DFT results

3R-copper indium oxide, substitutional Rh on the In site, 1 in every 7 substituted; HSE06; computed largest E_g near the Fermi energy 1.953 eV; computed electronic gap between occupied and empty levels 1.953 eV
Cr2CoSe4 (No. 12); PBEsol; net magnetization 0.99 Bohr magnetons per atom
FeRuP4 (110) (No. 10), d_slab = 12.2 Å; HSE06; computed E_gap 0.20 eV
SnLaZn (No. 139); HSE06; average volume per atom 26.5 Å3/atom
δ-chromium metal, substitutional Y (12-fold site), 1 in every 32 substituted; PBEsol; mean density of states in a window of roughly ±0.4 eV centred on E_F 0.965 states/eV per atom
LuF3 (Pm-3m), Cl substituting for F, 1 in 24; r2SCAN; energy of substitution 2.60 eV
SnIrRuMg (110) (No. 216), d_slab = 6.7 Å; SG4 (remark: doubtful: it includes the strain energy of another functional's geometry); E_surf 1.97 J/m2
In2Pd4La, (101) surface slab, film thickness ~9 Å, plane indexed on the ordered lattice, Cd replacing the outermost In atoms; HSE06; computed E_gap 0.00 eV
rocksalt chromium mononitride, substitutional As on the Cr site, 1 in every 16 substituted; r2SCAN (remark: not the ground state; doubtful); energy of substitution 3.66 eV
Rh3ScSi7 (No. 167), substitutional In on the Si site (9-fold site), 1 in every 28 substituted; r2SCAN; cell parameter a 7.572 Å; c 19.68 Å; average of the 9 shortest interatomic distances from the doping site 2.698 Å; change in cell volume per atom 1.471 %
Ag7Au2 (No. 162); PBEsol; compression modulus 131 GPa
Na3Bi (P-3c1), (10-10) surface, 13.5 Å film; PBEsol; E_surf 0.38 J/m2